{"compound": "orthorhombic Sb2S3", "system": "+2.25% shear strain between [001] and [010]", "method": "CAM-B3LYP", "calculated band-gap energy [eV]": 4.4, "experiment": "unstrained Sb2S3 (antimonite, Pnma): band gap = 1.7 eV"}
{"compound": "Ga7P2As2Sb3", "space_group": "R3m", "method": "PBEsol", "average volume per atom [A^3/atom]": 24}
{"compound": "In2ScYN4", "space_group": "R3m", "system": "+2% biaxial strain in the (0001) plane", "method": "r2SCAN", "out-of-plane strain ε⊥ for the (0001) orientation [%]": -1.038}
{"compound": "CdCaO2", "space_group": "P4/mmm", "method": "vdW-DF2", "average volume per atom [A^3/atom]": 15}
{"compound": "MgCdSTe", "space_group": "I-4m2", "system": "at 4 GPa", "method": "PBEsol", "average volume per atom [A^3/atom]": 21}
{"compound": "Y8FeSb3Te4", "space_group": "R-3m", "method": "GAM", "calculated band-gap energy [eV]": 0.0}
{"compound": "ScNi2TaO6", "space_group": "R3", "method": "HSE12s", "average volume per atom [A^3/atom]": 11}
{"compound": "Ti2ZrNbO8", "space_group": "P422", "method": "PBEsol", "formation energy from the elements [eV/atom]": -3.1}